Simulation summary

## aqueous reaction with reactants HF and Si(OH)3(CH2CH2SiH3) and products SiH3(CH2CH3) and SiF(OH)3, undissociated molecules at 1 mol/L in pure water, no explicit solvent
DLPNO-CCSD(T)/CBS//B3LYP-D4 plus ωB97M-V/SMD solvation results
remark: checked against only a few measurements; the continuum hydrates HF too weakly
Gibbs free energy change for the reaction at 25 °C: -144.1 kJ mol⁻¹

## the aqueous reaction HF + Ti(OH)3(OHf(OH)3) → HfF(OH)3 + Ti(OH)4, undissociated molecules at 1 mol/L in pure water, no explicit solvent
ωB97M-V/SMD//B3LYP-D4 results
remark: checked against only a few measurements; the continuum hydrates HF too weakly
Gibbs free energy change for the reaction at 25 °C: -40.9 kJ mol⁻¹
electronic energy difference ΔEel (products minus reactants): -20.8 kJ mol⁻¹

## aqueous reaction with reactants NH2OH and SiH(OSiH3)3 and products Si(ONH2)(OSiH3)3 and H2, undissociated molecules at 1 mol/L in pure water, no explicit solvent
PBE0-D3(BJ)/SMD//B3LYP-D4 results
remark: checked against only a few measurements
Gibbs free energy change for the reaction at 25 °C: -63.8 kJ mol⁻¹

## aqueous reaction with reactants H2O and Ge(OH)3(NHGeH3) and products GeH3(NH2) and Ge(OH)4, undissociated molecules at 1 mol/L in pure water, no explicit solvent
r2SCAN-D4/SMD//B3LYP-D4 results
remark: checked against only a few measurements
Gibbs free energy change for the reaction at 25 °C: -19.2 kJ mol⁻¹

## aqueous reaction H4O6Si4 (SMILES O1[SiH]2O[SiH]3O[SiH]1O[SiH](O2)O3) + H3PO4 → H7O10PSi4 (SMILES O=P(O)(O)O[SiH]1O[SiH]2O[SiH](O)O[SiH](O2)O1), undissociated molecules at 1 mol/L in pure water, no explicit solvent
r2SCAN-D4/SMD//B3LYP-D4 results
remark: checked against only a few measurements
Gibbs free energy change for the reaction at 25 °C: -59.9 kJ mol⁻¹

## aqueous reaction with reactants HCl and GeH2(OH)(GeH3) and products H2O and GeH2Cl(GeH3), undissociated molecules at 1 mol/L in pure water, no explicit solvent
PBE0-D3(BJ)/SMD//B3LYP-D4 results
remark: checked against only a few measurements
Gibbs free energy change for the reaction at 25 °C: -57.2 kJ mol⁻¹

## aqueous reaction with reactants HF and Si(OH)(SiH3)2(SnH3) and products SiF(OH)(SiH3)(SnH3) and SiH4, undissociated molecules at 1 mol/L in pure water, no explicit solvent
PBE0-D3(BJ)/SMD//B3LYP-D4 results
remark: checked against only a few measurements; the continuum hydrates HF too weakly
Gibbs free energy change for the reaction at 25 °C: -106.6 kJ mol⁻¹

## aqueous reaction with reactants HF and GeH2F(SiH3) and products GeHF2(SiH3) and H2, undissociated molecules at 1 mol/L in pure water, no explicit solvent
ωB97M-V/SMD//B3LYP-D4 results
remark: checked against only a few measurements; the continuum hydrates HF too weakly
Gibbs free energy change for the reaction at 25 °C: -44.3 kJ mol⁻¹
electronic energy difference ΔEel (products minus reactants): -38.8 kJ mol⁻¹

## the aqueous reaction HF + H14Si9 (SMILES [SiH2]1[SiH]2[SiH2][SiH]3[SiH2][SiH]1[SiH2][SiH]3[SiH2]2) → H15FSi9 (SMILES F[SiH]1[SiH2][SiH]2[SiH2][SiH2][SiH2][SiH]([SiH2]1)[SiH2]2), undissociated molecules at 1 mol/L in pure water, no explicit solvent
DLPNO-CCSD(T)/CBS//B3LYP-D4 plus ωB97M-V/SMD solvation results
remark: checked against only a few measurements; the continuum hydrates HF too weakly
Gibbs free energy change for the reaction at 25 °C: -62.5 kJ mol⁻¹

## aqueous reaction Si(CH3)(OCH3)2(CH2OC(O)(C(CH3)(=CH2))) + H2O → Si(OH)(CH3)(OCH3)(CH2OC(O)(C(CH3)(=CH2))) + CH3OH, undissociated molecules at 1 mol/L in pure water, no explicit solvent
ωB97M-V/C-PCM//B3LYP-D4 results
remark: checked against only a few measurements
Gibbs free energy change for the reaction at 25 °C: -12.4 kJ mol⁻¹

## aqueous reaction with reactants HF and GeHF(SiH3)2 and products GeHF2(SiH3) and SiH4, undissociated molecules at 1 mol/L in pure water, no explicit solvent
PBE0-D3(BJ)/SMD//B3LYP-D4 results
remark: checked against only a few measurements; the continuum hydrates HF too weakly
Gibbs free energy change for the reaction at 25 °C: -41.0 kJ mol⁻¹

## aqueous reaction with reactants HBr and Ga(OH)2(AsH2)(H2O) and products AsH3 and GaBr(OH)2(H2O), undissociated molecules at 1 mol/L in pure water, no explicit solvent
LC-ωPBE-D3(BJ)/SMD//B3LYP-D4 results
remark: checked against only a few measurements
Gibbs free energy change for the reaction at 25 °C: -75.1 kJ mol⁻¹